Task: estimate the r2SCAN meta-GGA result for C5 Si2 Ta2 Ti1 (P3m1, No. 156) (-3% (11-20) biaxial strain).
Answer: lattice strain Δd/d0 of the (11-20) planes 2.763 %

Task: estimate the DFT (PBEsol) result for C2 Hg1 O6 Sr1 (R-3, No. 148).
Answer: harmonic average of the effective mass of holes over crystal directions 1.918 mₑ, G_Hill 14.56 GPa, E_VRH 41.09 GPa, elastic modulus C11 115.8 GPa and elastic modulus C12 92.00 GPa

Task: estimate the WC result for Ge2 Ta3 Zr1 (Fmm2, No. 42) (remark: doubtful: it includes the strain energy of another functional's geometry).
Answer: formation enthalpy -0.4 eV atom⁻¹

Task: estimate the r2SCAN meta-GGA result for As1 Ca2 Cl1 I2 Mg1 (Pm, No. 6).
Answer: mean atomic volume 37 Å³/atom

Task: estimate the r2SCAN meta-GGA result for Zr2Si2TeSe (P4mm) (+2% biaxial strain in the (110) plane).
Answer: a 3.657 Å, cell parameter along the c axis 9.703 Å, crystal density 5.699 g cm⁻³, nearest-neighbor distance averaged over all atoms 2.725 Å, shortest bond length from Zr to its first coordination sphere 2.761 Å and longest center-to-vertex distance in the Zr coordination polyhedron 2.973 Å

Q: What does r2SCAN meta-GGA give for Co1 Cu1 Ni1 (I4mm, No. 107) (remark: without LO-TO splitting)?
A: The maximum zone-center phonon frequency (no LO-TO splitting) is 266 cm^-1.

Q: What does DFT (PBEsol) give for Ge2 Mo1 Si2 W1 (Cm, No. 8)?
A: The formation enthalpy is -0.3 eV atom⁻¹.

Task: estimate the PET-OMat-S (machine-learned potential) result for ZrRhPdAg (Pmmm).
Answer: G_Hill 73.56 GPa, E_VRH 191.5 GPa, Voigt-Reuss-Hill Poisson ratio ν_VRH 0.302, longitudinal sound velocity vl (polycrystalline) 5.036 km/s, isotropic aggregate VS 2.684 km/s and θD from the mean sound velocity 349.9 K